Simulation summary

1. low-density a-InGaZnO4 model with ρ = 5.53 g·cm⁻³, O atom (bonded to 2 In and 1 Zn; 2.43 Å from the defect) at interstitial H (charge -1; as a hydroxyl; nearest metals Zn at 2.3 Å, In at 2.5 Å, In at 2.6 Å, In at 3.0 Å and Ga at 3.5 Å): DFT-r2SCAN (remark: not checked against measurements; a learned potential made the glass; metals trap two of the electrons, and in HSE06 such forms are almost never as stable as charge +1; includes a lasting rearrangement of the glass; without the cell's charged background, about 0.2 eV higher per unit of positive charge; with the core hole its sign may differ) ΔEB(O 1s, initial state) with respect to the pristine-film O average -0.69 eV, initial-state oxygen 1s core-electron binding energy minus that of the same atom without the defect -0.62 eV